Simulation summary

monoclinic Ga2 N2 Nb3 Ta3 [Cm, #8]
functional: PBEsol
bulk modulus: 231 GPa

BaCaO2 [P4/mmm]
functional: LDA
bulk modulus: 99 GPa

tetragonal C5 Nb4 [I4/m, #87]
functional: PET-OMat-S (machine-learned potential)
bulk modulus: 234 GPa

cubic Al1 F6 Lu1 [Fm-3m, #225]
functional: PBEsol
bulk modulus: 104 GPa

orthorhombic Ca2 O3 Zn1 [Cmc21, #36]
functional: rigid-ion Morse (force field)
bulk modulus: 99 GPa

orthorhombic Al1 Au2 Cu2 Ga3 Zr4 [Cmm2, #35]
functional: r2SCAN
bulk modulus: 124 GPa

monoclinic Ca1 Hg3 Mg2 O6 [C2/m, #12]
functional: HSE06
bulk modulus: 90 GPa

PtAu [P4/mmm]
functional: r2SCAN
remark: doubtful
bulk modulus: 207 GPa

tetragonal Ag1 In3 Sb2 Te2 [P-4m2, #115]
functional: LDA
bulk modulus: 47 GPa

monoclinic Al1 Ga2 Hf2 W1 [C2/m, #12]
functional: r2SCAN
bulk modulus: 158 GPa

orthorhombic Cd1 Cu2 S2 Se2 Si1 [Fmm2, #42]
functional: PBEsol
bulk modulus: 77 GPa

Ru9Ir5 [P3m1]
functional: PET-OMat-S (machine-learned potential)
bulk modulus: 309 GPa

tetragonal As2 Hf1 Ni1 [P4/nmm, #129]
functional: LDA
bulk modulus: 157 GPa

inverse perovskite Ba3PbO [Pm-3m, #221]
functional: r2SCAN
bulk modulus: 39 GPa

rhombohedral Ag2 Al2 Cu1 [R-3m, #166]
functional: EAM (force field)
bulk modulus: 107 GPa

hexagonal Cr1 Rh5 [P-62m, #189]
functional: PBEsol
bulk modulus: 297 GPa

tetragonal Au2 Cu2 Sn1 [P4/mbm, #127]
functional: PBEsol
bulk modulus: 132 GPa

YAuSi [Cmc21]
functional: PET-OMAD-S (machine-learned potential)
bulk modulus: 95 GPa

tetragonal Al5 La1 Y4 [P4/mmm, #123]
functional: PET-OMat-S (machine-learned potential)
bulk modulus: 61 GPa

orthorhombic Mg3 Se1 Te2 [Immm, #71]
functional: vdW-DF-cx
bulk modulus: 54 GPa

hexagonal N2 W1 Zn1 [P63/mmc, #194]
functional: PET-OMat-S (machine-learned potential)
bulk modulus: 278 GPa

monoclinic S1 Sb1 Se1 Sn1 Y4 [P2/m, #10]
functional: PBEsol
bulk modulus: 72 GPa

orthorhombic As1 In4 P1 Sb2 [Amm2, #38]
functional: optPBE-vdW
bulk modulus: 42 GPa

monoclinic Nb4 Ru1 [C2/m, #12]
functional: PBEsol
bulk modulus: 210 GPa

ZrPtZnIn [F-43m]
functional: PBEsol
bulk modulus: 144 GPa

tetragonal Al1 Ta2 W1 [P4/mmm, #123]
functional: HSEsol
bulk modulus: 220 GPa

TaNb3Rh12 [Im-3m]
functional: MACE-MPA-0 (machine-learned potential)
bulk modulus: 271 GPa

Zr4CoGa [P4/mcc]
functional: PBEsol
bulk modulus: 118 GPa

monoclinic Ag2 In2 S1 Se2 Te1 [C2, #5]
functional: HSE06
bulk modulus: 47 GPa

monoclinic Au1 Fe2 Pd8 [C2/m, #12]
functional: EAM (force field)
bulk modulus: 189 GPa

monoclinic Bi4 Cs3 Rb1 Sn4 [Cm, #8]
functional: PET-OMat-S+D3(BJ) (machine-learned potential)
bulk modulus: 21 GPa

triclinic Ag2 Ge1 Hg1 S3 Te1 [P1, #1]
functional: PET-OMAD-S (machine-learned potential)
bulk modulus: 30 GPa